First-principles data

Calculations on hexagonal NbP [P6_3/mmc, #194] with DFT-PBE yield a formation enthalpy of -0.60 eV per atom.

With DFT-PBEsol, we obtain for monoclinic TiZr2Pb3O9 [Pm, #6] a formation enthalpy of -2.51 eV per atom.

Calculations on cubic SnAgMgLi [F-43m, #216] with DFT-PBEsol yield a formation enthalpy of -0.30 eV per atom.

With PET-OMat-S+D3(BJ) (machine-learned potential), we obtain for tetragonal Pb2KCsCl6 [P4/mmm, #123] a formation enthalpy of -1.72 eV per atom.

With DFT (LDA), we obtain for TlAl2CSb [P4mm] a formation enthalpy of 0.34 eV per atom.

Calculations on cubic SnCu4N4 [P-43m, #215] with PET-MAD-S 1.6 (machine-learned potential) yield a formation enthalpy of 0.70 eV per atom.

With DFT-r2SCAN, we obtain for monoclinic AlAgSb4O12 [P2/m, #10] (remark: doubtful: it includes the strain energy of another functional's geometry) a formation enthalpy of -1.50 eV per atom.

Calculations on InGaAs2 [Amm2] with DFT-PBE yield a formation enthalpy of -0.28 eV per atom.

With DFT-PBEsol, we obtain for tetragonal ZrHfBa2O6 [P4/mmm, #123] a formation enthalpy of -3.44 eV per atom.

With rSCAN, we obtain for tetragonal BeTeO4 [I-4, #82] (remark: doubtful: it includes the strain energy of another functional's geometry) a formation enthalpy of -1.53 eV per atom.

With PBE+U, we obtain for rhombohedral SrSb2Fe2O7 [R32, #155] a formation enthalpy of -2.01 eV per atom.

With DFT-r2SCAN, we obtain for tetragonal SnZnPbSe4 [I-4, #82] a formation enthalpy of -0.49 eV per atom.